MoNiP₂(10-10) surface (No. 194), P-terminated, with MoNi beneath; r2SCAN meta-GGA; surface energy per unit area: 1.80 J m-2
MgPtSi(001) surface (No. 62), Mg-terminated, with Si beneath; r2SCAN meta-GGA; surface energy per unit area: 1.38 J m-2
WRu₃(110) surface (No. 221), terminated by a half-occupied layer of Ru, with WRu beneath; r2SCAN meta-GGA; surface energy per unit area: 3.03 J m-2
Sc2Mg2CuAu2Zn (P-4m2), (001) surface, ending in half a plane of AuZn over ScMg; r2SCAN meta-GGA; surface energy per unit area: 1.49 J m-2
HoHg₃(10-10) surface (No. 194), terminated by 2 Hg, with HoHg beneath; r2SCAN meta-GGA; surface energy per unit area: 0.63 J m-2
In₂BiAs(001) surface (No. 122), terminated by a half-occupied layer of In, with BiAs beneath; r²SCAN+rVV10; surface energy per unit area: 0.63 J m-2
LiNbO₂(0001) surface (No. 194), terminated by a half-occupied layer of Li, with O beneath; r2SCAN meta-GGA (remark: The ionisation energy lies outside the usual range, so it may be wrong); surface energy per unit area: 1.14 J m-2
TmNiB₄(100) surface (No. 55), terminated by B (out of TmNiB₂), with B, TmNiB (out of TmNiB₂) and B beneath; r2SCAN meta-GGA; surface energy per unit area: 2.88 J m-2